According to r²SCAN+D3(BJ)-ATM, B incorporated on the C sublattice in α-Nb2C (space group Pnma) (1 in 8) has a DOS near EF (about ±0.4 eV) of 0.510 states/eV per atom. At the PBEsol level, Mn incorporated on the Cu sublattice (site 1 of 2) in Cu3NiO6 (space group Cmmm) (1 in 9) shows a DOS near EF (about ±0.4 eV) of 0.693 states/eV per atom, an electron spin polarization in an energy window around EF of -0.86 % and a net magnetic moment of the simulation cell (spin only) of 0.725 Bohr magnetons. According to EAM (force field), Co3NiCu2 (space group P-6m2) has a V/N of 11.4 Å3/atom. According to r²SCAN+SOC, a neutral Pd vacancy in In4CuPd (space group I422) (24-atom cell) (remark: doubtful) has a DOS near EF (about ±0.4 eV) of 0.370 states/eV per atom. At the HSE06 level, Cd3O2Cl2(0 0 1) (space group P21/c) (14.9 Å film) shows an electron affinity (EA) of 4.06 eV. At the PBEsol level, the (10-11) surface of Fe5Co2 (space group R-3m) (10.1 Å film) shows an electron work function of 4.25 eV. At the PBEsol+SOC level, GaAu2Zr(1 1 0) (space group Fm-3m) (4.6 Å film) shows a DOS near EF (about ±0.2 eV) of 0.777 states/eV per atom. According to LDA, Heusler GaNi2Nb(1 1 0) (space group Fm-3m) (8.4 Å film) has a calculated energy gap of 0.00 eV. In experiments on bulk GaNi2Nb (Heusler, Fm-3m), the band gap is 0 eV (a metal, no gap).